Calculated properties

## V$_3$Cr$_3$Sb$_2$ in R32, No. 155
r2SCAN meta-GGA results
remark: doubtful: a missing or small moment may come from starting with too little spin, or none
volume: 14.0 Å³/atom

## GdNiBi$_2$ in P4/nmm, No. 129
PBEsol+SOC results
density of states within about 0.2 eV of the Fermi level: 0.758 states/eV per atom
largest spin moment on one atom: 6.711 μB
largest orbital moment on one atom, in size: 0.093 μB